gaseous Se(vinyl), name: vinylselenium
functional: ωB97X-D3(BJ)
zero-point energy: 1.140 eV
lowest harmonic wavenumber: 348 cm-1
highest harmonic wavenumber: 3255 cm-1

bare AlN(10-10), surface Al atom (bonded to 3 N; 0.9 Å below the adsorbate-free surface's top heavy atom) beside reacted NF3 (split into N (on N) and 3 × F (on Al)), coverage 1.08 per nm²
functional: PBEsol ΔSCF on r²SCAN+rVV10 geometries
remark: its lab check passed, but had no case like this; its calibration, in a metal, may not carry over; other products may be lower
core-level Al 2p3/2 binding energy (from the vacuum level of the adsorbate-free surface, calibrated to one measured line): 78.16 eV

the Σ3 (22-1)/(001)[1-10] asymmetric tilt grain boundary in diamond-cubic C
functional: r²SCAN
remark: a lower structure may exist
radius of the largest interstitial hole, to the nearest nucleus: 1.90 Å

CF3C(O)CC(O)CF(O)O(ads) → CF3C(O)CCO(ads) + OCFO(ads) on Cu(111)
functional: optB88-vdW//rev-vdW-DF2
remark: not checked against measurements
reaction energy (each species adsorbed separately): -1.33 eV

Mo(110), with half a layer of O in threefold hollows (2×1), C atom (bonded to 2 H, C and Ga; one of 3 alike) of intact adsorbed GaEt3, coverage 0.89 per nm²
functional: r²SCAN ΔSCF on r²SCAN+rVV10 geometries
remark: its lab check passed, but had no case like this; at best metastable, as a reacted form is lower
core-level C 1s binding energy (from the Fermi level, calibrated to one measured line): 283.02 eV

aq. reaction producing CH₃COOH + SiF(OH)(SiH₃)₂ from CH₃C(O)OOH + SiHF(SiH₃)₂, undissociated species, c = 1 mol/L, pure H2O as implicit solvent only
functional: r²SCAN-D4/SMD//B3LYP-D4
remark: checked against only a few measurements
Gibbs energy of reaction at 25 °C: -422.7 kJ/mol

α-cristobalite SiO₂(101) with 4.9 Q3 silanols (single Si-OH) per nm², reaction O-SiH(NMe2)2* + O3 → O-SiH(NMe2)(NMeCH2-OOOH)* (oxidant's insertion; following O-H* + SiH(NMe2)3 → O-SiH(NMe2)2* + HNMe2; the grafted Si is bonded to one O of the surface), in-plane supercell area 1.63 nm²
functional: rev-vdW-DF2//r²SCAN+rVV10
remark: not checked against measurements
reaction energy (from the separated reactants to the product): -1.99 eV
reaction energy (from the separated reactants to the product, at the best site found): -2.27 eV

clean NiAl(110) surface, Al atom (bonded to H and N, and to 2 Ni of the surface) of intact adsorbed AlH3(NMe3), adsorbate coverage of 1.08 per nm²
functional: RPBE ΔSCF on r²SCAN+rVV10 geometries
remark: its lab check passed, but had no case like this
core-level Al 2p3/2 binding-energy shift (relative to the substrate's own line): 0.79 eV

reaction Ir(C2H4)2Cp(g) + 5/2 CH3CH2OH(g) → Ir(s) + 5/2 CH3CHO(g) + 9/2 C2H4(g)
functional: rev-vdW-DF2
remark: this method missed its lab check, putting depositions too far uphill
electronic reaction energy: 2.01 eV
reaction free energy with each gas at 1 bar (200 °C): -1.23 eV
reaction free energy with each gas at 1 bar (300 °C): -1.82 eV
reaction free energy with each gas at 1 bar (400 °C): -2.40 eV

gas-phase reaction HfCp2Cl2 + Si(OH)(CH3)(OSiH3)2 → Hf(OSi(CH3)(OSiH3)2)CpCl2 + CpH, second reactant: a molecular model of a silanol beside a methyl; surface modeled: a low-k organosilicate
functional: ωB97M-V//ωB97X-D3(BJ)
remark: not checked against measurements
reaction enthalpy at 298 K: -25.4 kJ/mol
Gibbs energy of reaction at 100 °C and 1 bar: -20.6 kJ/mol
Gibbs energy of reaction at 200 °C and 1 bar: -18.4 kJ/mol
Gibbs energy of reaction at 300 °C and 1 bar: -15.9 kJ/mol
Gibbs energy of reaction at 400 °C and 1 bar: -13.2 kJ/mol

bare TiN(100), reaction [C6H5N]H* + Ru(EtCp)(dmpd) → [C6H5N]Ru(EtCp)* + Hdmpd (Ru(EtCp)(dmpd) = (2,4-dimethylpentadienyl)(ethylcyclopentadienyl)ruthenium) at a full inhibitor layer of aniline (bound by aniline → C6H6N* + ½ H2; 4.5 per nm²), 1.78 nm² cell, gas at 10 Pa
functional: transition-state theory on r²SCAN+rVV10
remark: not checked against measurements; from a constrained structure, not a true saddle; its electronic state is in doubt; the final products' energy is unknown; with estimated vibrations
log10 of the net rate per site in s⁻¹, ignoring competing reactions (150 °C): -80.1
log10 of the net rate per site in s⁻¹, ignoring competing reactions (250 °C): -65.1
log10 of the net rate per site in s⁻¹, ignoring competing reactions (350 °C): -54.9

β-Si3N4 in P63/m, Ge on Si's site next to Si on N's site, charge +3, Cs symmetry, local vibrational mode: the 3rd highest of 4, mostly of atoms other than the defect's Si, in a phonon gap
functional: RPBE at r²SCAN's lattice
remark: its lab check passed, but had no case like this; may lie within the host's longitudinal optical band
harmonic wavenumber: 775 cm-1

Si-Sn bond breaking by HF₂⁻(aq) in SiGeSn modeled as a SiH₃-SnH₃ cluster, 3 additional explicit water molecules, 1 M etchant, associative mechanism
functional: PBE0-D3(BJ)/SMD//B3LYP-D4
remark: this method missed its lab check
Gibbs energy barrier at 25 °C (largest rise from the reactants or any minimum reached first): 60.6 kJ/mol
log10 of the Eyring rate per bond in s⁻¹ (25 °C, 1 mol/L of etchant): 2.2

a free-standing (111) film of 5 cation layers cut from polar orthorhombic (Pca21) HfO2, polar axis c, with 2 H2O taken up on each face per 45 Å² cell
functional: one-shot HSE06 on r²SCAN+rVV10 orbitals and geometries
remark: the same calculation in r2SCAN+rVV10 missed its lab check; includes the effect of the field from its faces' net charge
energy change from the bare film (per H2O taken up, negative if favorable): -1.270 eV

hydrogen-passivated Si₀.₅Ge₀.₅(100)-2×1 surface (one H on each dimer atom), surface Si atom (bonded to H and Si, and to 2 O of the adsorbate; 0.4 Å above the adsorbate-free surface's top heavy atom) beside reacted O3 (split into O (on Si) and O2 (on Ge and Si)), adsorbate coverage of 0.82 per nm²
functional: r²SCAN ΔSCF on r²SCAN+rVV10 geometries
remark: one random arrangement of the alloy; other products may be lower
core-level Si 2p3/2 binding energy (from the vacuum level of the adsorbate-free surface, calibrated to one measured line): 105.77 eV
core-level Si 2p3/2 binding-energy shift (relative to the substrate's own line): 1.81 eV
initial-state part of the Si 2p3/2 shift (relative to the substrate's own line): 0.64 eV
final-state (screening) part of the Si 2p3/2 shift (relative to the substrate's own line): 1.17 eV

clean InP(110) surface, N atom (in C2H6N; bonded to 2 C, and to In of the surface) of the adsorbed product of the step Hf(NMe2)4 → Hf(NMe2)3* + NMe2*, adsorbate coverage of 0.68 per nm²
functional: r²SCAN ΔSCF on r²SCAN+rVV10 geometries
remark: not checked against measurements; the product may have lower forms
core-level N 1s binding-energy shift (relative to N bonded to 2 C and Hf in gaseous Hf(NMe2)4): -1.11 eV
initial-state part of the N 1s shift (relative to N bonded to 2 C and Hf in gaseous Hf(NMe2)4): 0.56 eV
final-state (screening) part of the N 1s shift (relative to N bonded to 2 C and Hf in gaseous Hf(NMe2)4): -1.67 eV

the gas-phase reaction GaMe3(OMe2) → GaMe3 + Me2O
functional: CCSD(T)//PBE0-D3(BJ)
bond dissociation enthalpy at 298 K: 56.2 kJ/mol

amorphous indium-zinc oxide (5:1 In:Zn), In atom (bonded to 6 O; 3.70 Å from the defect) at interstitial H (charge +1; as a hydroxyl; nearest metals In at 2.5 Å, In at 2.6 Å, In at 2.7 Å, In at 2.9 Å and In at 3.0 Å)
functional: r²SCAN
remark: such values missed their lab check, which had only other elements; a learned potential made the glass
quadrupole coupling C_Q of ¹¹⁵In: 210 MHz
field-gradient asymmetry η: 0.35

Si substituting for Sc at the coincidence interface of Al3Sc(111) with N-terminated TiN(111), one solute atom per 0.87 nm², matched at 1:4 surface cells, rotated by 0°, TiN strained by -3.4% and -3.4%
functional: RPBE
remark: the same calculation in r2SCAN missed its lab check; an idealized interface, with no sites tried inside the TiN; the conductor would break within itself first
Rice-Wang change in the work of separation per solute atom (negative if embrittling) (solute on the Al3Sc fracture surface): -0.06 eV

CH₂CHCHCH₂O* → CH₂CHCHCH₂* + O* on Ru(101̄5)
functional: r²SCAN+rVV10//rev-vdW-DF2
remark: not checked against measurements
reaction energy (each species adsorbed separately): -1.34 eV

otherwise Cl-covered Si(001)-2×1, reaction GeH4(g) → GeH3* + H* (dissociative adsorption) at the two atoms of one dimer (bare Si and bare Si), 2.36 nm² cell
functional: transition-state theory on HSE06-D3(BJ)//r²SCAN+rVV10 with a CCSD(T) cluster correction
remark: r2SCAN+rVV10 missed its lab check on barriers
log10 of the rate of crossing the barrier in s⁻¹ (from the gas at 1 Torr, per free site, 400 °C): 3.5
log10 of the rate of crossing the barrier in s⁻¹ (from the gas at 1 Torr, per free site, 600 °C): 3.4
log10 of the rate of crossing the barrier in s⁻¹ (from the gas at 1 Torr, per free site, 800 °C): 3.4
log10 of the rate of crossing the barrier in s⁻¹ (from the gas at 1 Torr, per free site, 1000 °C): 3.4
log10 of the rate constant of crossing the barrier in s⁻¹ (from the adsorbed state, 400 °C): 9.6
log10 of the rate constant of crossing the barrier in s⁻¹ (from the adsorbed state, 600 °C): 10.2

reduced-density amorphous InGaZnO₄ (ρ = 5.24 g cm⁻³), O atom (bonded to 1 In, 1 Ga and 1 Zn; 2.71 Å from the defect) at an O vacancy holding one H (charge +1; as H on metal; the missing O was bonded to 2 In, 1 Ga and 1 Zn; nearest metals Ga at 1.8 Å, Zn at 2.0 Å, In at 2.5 Å, In at 3.1 Å and In at 3.7 Å)
functional: LAK on r²SCAN geometries
remark: such values missed their lab check; a learned potential made the glass
quadrupole coupling C_Q of ¹⁷O: 4.80 MHz

amorphous InGaZnO_x (In/Ga/Zn molar ratio 2/1/1), O atom (bonded to 2 In and 1 Zn at 1.92 to 2.13 Å), defect-free, melt-quenched sample 2
functional: LAK on r²SCAN geometries
remark: such values missed their lab check; a learned potential made the glass
quadrupole coupling C_Q of ¹⁷O: 5.91 MHz

Ge, molybdenum at an interstitial site (Moᵢ)
functional: r²SCAN with HSE06 band edges
remark: an unsure finite-size correction; a lower state may be missing; such peaks were too low in GaN; this method missed its lab check on levels
emission peak if radiative (electron capture at charge +1): 0.31 eV